We ran r2SCAN+rVV10 on Ba$_{4}$InI$_{2}$Br [#10] and found that its ε″ (interband, 3 eV) is 2.8 and its ε″ (interband, 5 eV) is 2.2.
When intermetallic Pd$_{3}$PtAl$_{4}$ [#146] is calculated with r²SCAN, the ε″ (interband, 0.5 eV) is 15, the ε″ (interband, 0.75 eV) is 28, the ε″ (interband, 1 eV) is 39, the ε″ (interband, 1.25 eV) is 37, the ε″ (interband, 1.5 eV) is 30 and the ε″ (interband, 2 eV) is 15.
We ran r²SCAN on BaMg$_{2}$InSi (barium magnesium indium silicide) [#107] and found that its ε″ (interband, 3 eV) is 13 and its ε″ (interband, 5 eV) is 5.2.
We ran r²SCAN on intermetallic HfCrCo$_{4}$ [#216] and found that its ε″ (interband, 0.5 eV) is 58, its ε″ (interband, 0.75 eV) is 46, its ε″ (interband, 1 eV) is 45, its ε″ (interband, 1.25 eV) is 56, its ε″ (interband, 1.5 eV) is 34 and its ε″ (interband, 2 eV) is 26.
When CaCr2As2 [I4/mmm] is calculated with r²SCAN, the ε″ (interband, 3 eV) is 11 and the ε″ (interband, 5 eV) is 11.
When Y$_{2}$TiRh$_{4}$As$_{3}$ (yttrium titanium rhodium arsenide) [#115] is calculated with r²SCAN, the ε″ (interband, 0.5 eV) is 46, the ε″ (interband, 0.75 eV) is 29, the ε″ (interband, 1 eV) is 19, the ε″ (interband, 1.25 eV) is 17, the ε″ (interband, 1.5 eV) is 18 and the ε″ (interband, 2 eV) is 21.
When La5Cu2Au3Al15 [I4mm] is calculated with r²SCAN, the ε″ (interband, 3 eV) is 16 and the ε″ (interband, 5 eV) is 8.6.
We ran r2SCAN+rVV10 on Nb$_{2}$PtSe$_{4}$S$_{2}$ [#12] and found that its ε″ (interband, 3 eV) is 11 and its ε″ (interband, 5 eV) is 11.
We ran r²SCAN on NpCu$_{2}$Ge$_{2}$ (neptunium copper germanide) [#139] and found that its ε″ (interband, 3 eV) is 14 and its ε″ (interband, 5 eV) is 11.
We ran r²SCAN on intermetallic ZrNiAl [#189] and found that its ε″ (interband, 0.5 eV) is 20, its ε″ (interband, 0.75 eV) is 36, its ε″ (interband, 1 eV) is 33, its ε″ (interband, 1.25 eV) is 32, its ε″ (interband, 1.5 eV) is 28 and its ε″ (interband, 2 eV) is 27.
When intermetallic SrMg$_{2}$Rh [#63] is calculated with r²SCAN, the ε″ (interband, 3 eV) is 7.2 and the ε″ (interband, 5 eV) is 2.9.
When intermetallic NbBeBi [#63] is calculated with r2SCAN+rVV10, the ε″ (interband, 0.5 eV) is 31, the ε″ (interband, 0.75 eV) is 30, the ε″ (interband, 1 eV) is 25, the ε″ (interband, 1.25 eV) is 17, the ε″ (interband, 1.5 eV) is 17 and the ε″ (interband, 2 eV) is 19.
We ran r²SCAN on intermetallic CaPt$_{2}$GaSn [#129] and found that its ε″ (interband, 0.5 eV) is 98, its ε″ (interband, 0.75 eV) is 42, its ε″ (interband, 1 eV) is 36, its ε″ (interband, 1.25 eV) is 27, its ε″ (interband, 1.5 eV) is 22 and its ε″ (interband, 2 eV) is 9.0.
When FeCo6Ga [P-6m2] is calculated with r²SCAN, the ε″ (interband, 3 eV) is 14 and the ε″ (interband, 5 eV) is 5.5.
We ran r²SCAN on intermetallic MoIr$_{2}$ [#62] and found that its ε″ (interband, 0.5 eV) is 112, its ε″ (interband, 0.75 eV) is 71, its ε″ (interband, 1 eV) is 46, its ε″ (interband, 1.25 eV) is 41, its ε″ (interband, 1.5 eV) is 44 and its ε″ (interband, 2 eV) is 42.
When intermetallic CaRh$_{2}$Zn$_{3}$ [#191] is calculated with r²SCAN, the ε″ (interband, 3 eV) is 13 and the ε″ (interband, 5 eV) is 5.4.